DFT results

Q: What does DFT-LDA give for BiCd4Na2K2As3 [I4mm, #107] (remark: doubtful: it includes the strain energy of another functional's geometry)?
A: The energy of mixing from KNaCd2Bi2 and KNaCd2As2 in the P4mm structure is 17.96 meV/atom.

Q: What does RPA@r²SCAN give for Li2NaAs [R3m, #160]?
A: The energy of formation is -0.68 eV/atom.